DFT results

cubic NbMoCr4 (F-43m), vanadium incorporated on the Mo sublattice, 1 in 4 by PET-OMat-S (machine-learned potential) -> energy of substitution -0.14 eV
kyanite (Al2SiO5) (P-1), Zn substituting for Al (site 2 of 4), 1 in 8 by SCAN (remark: doubtful: it includes the strain energy of another functional's geometry) -> energy of substitution 6.60 eV
Ag2AsOF5 (Imm2) by HSE06 -> a-axis length 6.358 Å, lattice parameter b 7.854 Å, cell length c 6.505 Å
trigonal Zr2TaNbTe8 (P-3m1), Bi incorporated on the Te sublattice (site 1 of 4), 1 in 24 by HSE06+D3(BJ) -> mean density of states in a window of roughly ±0.4 eV centred on EF 0.397 states/eV per atom
Ti3Sb (Pm-3m), (111) surface, 11.8 Å film by r²SCAN (remark: doubtful: it includes the strain energy of another functional's geometry) -> E_surf 1.40 J/m²
orthorhombic Y7Pd2Se2 (Imm2), neutral Pd vacancy, 33-atom cell by r2SCAN+D3(BJ) -> mean density of states in a window of roughly ±0.4 eV centred on EF 0.876 states/eV per atom
Ca3InO (P63/mmc), (11-20) surface, 6.8 Å film by r²SCAN -> E_surf 0.90 J/m²
BaCaAu10 (Pmmm), neutral Au vacancy (site 2 of 5), 24-atom cell, from the pure elements by WC (remark: doubtful: it includes the strain energy of another functional's geometry) -> formation energy E_f 1.60 eV
orthorhombic SrSnS3 (Cmcm), neutral Sr interstitial, 30-atom cell, from the pure elements by LAK (remark: doubtful: it includes the strain energy of another functional's geometry) -> formation energy E_f 1.40 eV
Ni3Sn (P63/mmc), (0001) surface, 4.2 Å film by PBEsol -> E_surf 1.63 J/m²
orthorhombic Cs2TlAs (010) (Amm2), 11.2 Å film by HSE06 -> calculated band-gap energy 0.56 eV
tetragonal IrCo2Ni2Al5 (110) (P4mm), 6.1 Å film by PET-OMat-S (machine-learned potential) -> E_surf 1.76 J/m²
trigonal NbW3Se7Te (P3m1) by r2SCAN+D3(BJ)-ATM -> mean density of states in a window of roughly ±0.4 eV centred on EF 0.264 states/eV per atom
Cu5Zn2Al, thin (100)-oriented layer, about 7 Å thick ({110} on the underlying tetragonal axes), with Sn for the outermost Al by PBEsol (remark: doubtful) -> mean density of states in a window of roughly ±0.2 eV centred on EF 0.333 states/eV per atom
tetragonal Pd6ZnSi (100) (I4/mmm), 6.1 Å film by rev-vdW-DF2 (remark: doubtful) -> mean density of states in a window of roughly ±0.2 eV centred on EF 0.786 states/eV per atom
Y4Rh3Pt (P4/mmm), neutral Rh vacancy (site 3 of 3), 32-atom cell by HSE06 -> mean density of states in a window of roughly ±0.4 eV centred on EF 0.410 states/eV per atom
orthorhombic FeCoNi4 (Pmm2), neutral H in an interstitial position, 36-atom cell by PBEsol -> mean density of states in a window of roughly ±0.4 eV centred on EF 1.095 states/eV per atom, electron spin polarization in an energy window around EF -55.40 %, total spin moment ms of the cell 40.29 μ_B, maximum site-projected spin moment 2.658 μ_B
tetragonal SnGe2 (001) (I4_1/amd), 4.5 Å film, hydrogen-capped by HSE06 (remark: doubtful: it includes the strain energy of another functional's geometry) -> surface formation energy with respect to the bulk and H2 molecules 0.429 J/m²
rhombohedral NiAgAl3 (11-20) (R3m), 4.2 Å film by r²SCAN (remark: doubtful: the cells may differ in a second way, such as a distortion that only some of them made, so their differences needn't come from the stated change) -> E_surf 1.24 J/m²
tetragonal ZrNi2Si2 (100) (P4/nmm), 7.6 Å film by r²SCAN -> work function Φ 4.39 eV
monoclinic Ta6Nb (C2/m) by r²SCAN -> atomic volume 18.0 Å³ per atom
tetragonal PtAgCu3 (I4mm) by TM -> mean density of states in a window of roughly ±0.4 eV centred on EF 0.413 states/eV per atom
monoclinic Ge7Si (Pm), neutral Ge vacancy (site 2 of 7), 32-atom cell, Si-rich by MACE-MPA-0 (machine-learned potential) -> formation energy E_f 2.22 eV
tetragonal FeCuAl (100) (P4/nmm), 7.3 Å film by HSE06 -> work function Φ 3.80 eV
tetragonal RuNbO4 (P-42_1m), F incorporated on the O sublattice (next to 1 Nb and 2 Ru), 1 in 16 by PBEsol -> mean density of states in a window of roughly ±0.4 eV centred on EF 0.334 states/eV per atom
tetragonal Hf2Ni2Au (P4/mbm) by r²SCAN -> atomic volume 15.7 Å³ per atom
monoclinic In2PSb (010) (P2_1/m), 5.5 Å film by WC -> calculated band-gap energy 0.00 eV
monoclinic W2S3Se (P2_1/m), atomically thin sheet, 2 layers by rSCAN -> valence band maximum below the vacuum level 5.12 eV
tetragonal V4Al3 (100) (I4/mmm), 7.8 Å film by PBEsol -> work function Φ 3.69 eV
tetragonal MgLaSb2 (P4/nmm), neutral La interstitial, 64-atom cell, from the pure elements by MACE-MPA-0 (machine-learned potential) -> formation energy E_f 2.22 eV
monoclinic In2Ga2S5Se (C2) by HSE06 -> ΔEf -0.58 eV atom⁻¹
tetragonal Sc10Ge4N3 (I4/mmm), S incorporated on the N sublattice (site 1 of 2), 1 in 6 by BEEF-vdW (remark: doubtful: it includes the strain energy of another functional's geometry) -> energy of substitution 2.51 eV